Calculations on C bound to the Mo vacancy in MoP (P-6m2, no. 187) (C coordinated by 3 P and 1 Mo) with r2SCAN meta-GGA yield a nearest C–P separation of 1.78 Å, a nearest C–Mo separation of 2.15 Å and an off-center displacement of C from the vacancy at the nearest ideal Mo site of 1.23 Å.